Computed values

Q: What does r2SCAN with HSE06 band edges give for F_As in BaZnAsF (P4/nmm) (remark: further charges may be stable)?
A: The (2+/0) transition level above the valence band is 0.49 eV and the (2+/0) transition level below the conduction band is 0.51 eV.

Q: What does HSE give for Hᵢ in Cu₂CdGeSe₂S₂ (Fmm2)?
A: The (+/−) transition level above the valence band is 1.10 eV and the (+/−) transition level below the conduction band is 0.12 eV.

Q: What does r2SCAN with HSE06 band edges give for V_N in Li₃AlN₂ (Ia-3) (8a (0, 0, 0))?
A: The (3+/2+) triple donor level above the valence band is 0.32 eV, the (3+/2+) triple donor level below the conduction band is 3.83 eV, the (2+/+) double donor level above the valence band is 1.12 eV, the (2+/+) double donor level below the conduction band is 3.03 eV, the (+/0) donor level above the valence band is 4.04 eV and the (+/0) donor level below the conduction band is 0.11 eV.

Q: What does r2SCAN with HSE06 band edges give for Al_Zn in Ba₃ZnON₂ (P4/mmm)?
A: The (+/0) donor level above the valence band is 1.05 eV and the (+/0) donor level below the conduction band is 0.24 eV.

Task: estimate the HSE result for the F_O–Hᵢ center in m-HfO₂.
Answer: (2+/0) transition level above the valence band 3.77 eV, (2+/0) transition level below the conduction band 1.92 eV, (0/2−) transition level above the valence band 5.52 eV and (0/2−) transition level below the conduction band 0.16 eV

Task: estimate the HSE result for V on Ga's site in CuAu-ordered GaAlN2 (P-4m2).
Answer: (2+/+) double donor level above the valence band 1.07 eV, (2+/+) double donor level below the conduction band 3.10 eV, (+/0) donor level above the valence band 2.07 eV and (+/0) donor level below the conduction band 2.10 eV

Task: estimate the DD-RSH-CAM result for S_Zn in ordered Hg₀.₇₅Zn₀.₂₅S (P-43m).
Answer: (4+/2+) transition level above the valence band 0.26 eV, (4+/2+) transition level below the conduction band 1.02 eV, (2+/+) double donor level above the valence band 0.45 eV, (2+/+) double donor level below the conduction band 0.83 eV, (+/0) donor level above the valence band 0.81 eV and (+/0) donor level below the conduction band 0.47 eV

Q: What does DD-RSH-CAM give for Hᵢ in ordered Ba₀.₇₅Sr₀.₂₅O (Cmmm)?
A: The (+/−) transition level above the valence band is 3.78 eV and the (+/−) transition level below the conduction band is 0.94 eV.

Task: estimate the r2SCAN+rVV10 with HSE06 band edges result for Ge_As in K₂AgAs₃Se₆ (P2₁/c) (on the 4e position, fractional coordinates 0.39, 0.17, 0.51).
Answer: (0/−) acceptor level above the valence band 0.75 eV and (0/−) acceptor level below the conduction band 1.38 eV

Q: What does PBE0 give for the F_O–V_Ge center in α-quartz GeO₂ (remark: F_O–v_Ge(-3) may not be converged; F_O–v_Ge can rearrange into a lower defect)?
A: The (−/3−) transition level above the valence band is 4.57 eV.

Q: What does r2SCAN with HSE06 band edges give for N_S in Al₂CS (P-4m2) (remark: further charges may be stable)?
A: The (0/−) acceptor level above the valence band is 0.36 eV and the (0/−) acceptor level below the conduction band is 0.83 eV.

Task: estimate the HSE result for Hᵢ in ordered CdGeAs₁.₅P₀.₅ (C2).
Answer: (+/0) donor level above the valence band 0.82 eV and (+/0) donor level below the conduction band 0.00 eV